Calculated properties

| crystal | space group | case | functional | remark | result |
|---|---|---|---|---|---|
| Al2Bi3In | P3m1 | lattice parameters set to InAl2Sb3 values | GGA-PBE | doubtful | DOS near E_F (about ±0.2 eV) 0.494 states/eV per atom |
| Fe2MnPd3 | P4/mmm | sheared by +4.5% between the [001] and [100] axes | SCAN | - | DOS near E_F (about ±0.2 eV) 0.617 states/eV per atom; spin polarization ratio near the Fermi energy -60.66 %; largest local spin magnetic moment μ_spin 4.047 μ_B |
| body-centered tetragonal In | - | - | r2SCAN meta-GGA | - | DOS near E_F (about ±0.2 eV) 0.416 states/eV per atom; avg. Fermi velocity v_F 15.83 10⁵ m/s |
| EuZnS2 | R-3m | - | GGA-PBE | doubtful | DOS near E_F (about ±0.2 eV) 0.336 states/eV per atom; spin polarization ratio near the Fermi energy 95.06 % |
| EuN2Sn | P3m1 | +1.6% equibiaxial strain in (0001), other strain components zero | GGA-PBEsol | doubtful: the average over energy may be far from the value at the Fermi level itself, and can even change the other way | DOS near E_F (about ±0.2 eV) 1.097 states/eV per atom |
| Ag3GaO3 | R32 | - | GGA-PBEsol | - | DOS near E_F (about ±0.2 eV) 0.589 states/eV per atom |
| CNbTa | P3m1 | - | GGA-PBEsol | - | DOS near E_F (about ±0.2 eV) 0.304 states/eV per atom; avg. Fermi velocity v_F 3.455 10⁵ m/s; intraband plasma frequency ω_p (isotropic average) 3.006 eV; ħω_p,ab 2.911 eV; direction-averaged resistivity scaling figure of merit (ρ_0λ) 26.86 10⁻¹⁶ Ω m²; in-plane ρλ product 28.30 10⁻¹⁶ Ω m² |
| NbSSe3W | P3m1 | (0001) in-plane biaxial strain of -0.5% | GFN1-xTB (tight binding) | - | DOS near E_F (about ±0.2 eV) 0.789 states/eV per atom; E_strain 0.492 meV per atom; average in-plane stress (tensile positive) -0.723 GPa |